| formula | space group | system | functional | remark | result |
|---|---|---|---|---|---|
| CuInHfTiO6 | No. 146 | - | SevenNet-l3i5 (machine-learned potential) | without LO-TO splitting | highest phonon wavenumber at q = 0 (without LO–TO splitting) 629 cm^-1 |
| Ca3ZrSn2O9 | No. 65 | on the lattice of Pb3ZrSn2O9 | r²SCAN | - | average nearest-neighbour interatomic distance 2.158 Å; average distance from the Ca site to its 12 nearest neighbors 2.910 Å |